Calculated properties

Ge-I, Cd substitutional (CdGe), at the measured lattice, charge 0, spin 1, about C3v symmetry, nucleus: Cd with 4 Ge at 2.51 to 2.57 Å, part of the defect, 2.57 Å from the atom with the most spin by PBEsol on HSE06 geometries (remark: probably depends on the cell's size; sensitive to the k-mesh; rough, as it's sensitive to the k-mesh; the isotropic part lacks core polarization) => isotropic ¹¹¹Cd hyperfine coupling a 21.8 MHz, axial ¹¹¹Cd hyperfine coupling b (A∥ = a + 2b) 16.2 MHz
hexagonal GaN, Cd–Ca complex (CdGa–CaGa), charge -1, spin 1/2, about Cs symmetry, nucleus: Cd with 4 N at 2.15 to 2.18 Å, part of the defect, 2.18 Å from the atom with the most spin by PBEsol on HSE06 geometries (remark: the isotropic part lacks core polarization) => isotropic ¹¹¹Cd hyperfine coupling a 142 MHz, axial ¹¹¹Cd hyperfine coupling b (A∥ = a + 2b) -7.35 MHz